Simulation summary

compound; space group; theory; E_mix (ref. Cs2Cd2Cl3Br3 and Cs2Zn2Cl3Br3, both P-6m2) [meV per atom]
ordered CsZn0.5Cd0.5Cl1.5Br1.5; P3m1; DFT (PBE); 3.013